Computed values

* Ti2H (C2/m, monoclinic): r²SCAN avg. 1NN shell distance (Ti site) 2.092 Å